Calculated properties

Task: estimate the r2SCAN-L result for rhombohedral Co5 Ni2 Rh1 Ru2 (No. 166).
Answer: net magnetization 1.54 μ_B/atom

Q: What does SevenNet-l3i5 (machine-learned potential) give for FeIr2Rh (I-4m2)?
A: The single-crystal elastic constant C44 is 157.2 GPa and the Poisson's ratio (Hill) is 0.328.

Q: What does HSE06 give for monoclinic ordered Hg0.5Zn0.5Se (No. 8)?
A: The computed direct gap E_g,dir is 0.745 eV.

Task: estimate the HSE12 result for monoclinic Hf2 O3 (No. 12).
Answer: computed electronic band gap 0.00 eV

Q: What does LDA give for hexagonal Mo3 Nb1 Se8 (No. 187)?
A: The density of states within about 0.4 eV of the Fermi energy is 0.236 states/eV per atom.

Q: What does r2SCAN give for triclinic Au3 In1 O6 (No. 2)?
A: The volume per atom is 13.7 A^3/atom.

Task: estimate the PBEsol result for orthorhombic Au4 Ti1 (No. 62) ((001) in-plane biaxial strain of +1.5%).
Answer: volume per atom 16.8 A^3/atom

Q: What does HSE06 give for cubic Fe1 Ru1 Sn1 Zr1 (No. 215) (remark: doubtful: it includes the strain energy of another functional's geometry)?
A: The energy per atom referenced to the F-43m atomic arrangement is 4.150 meV per atom.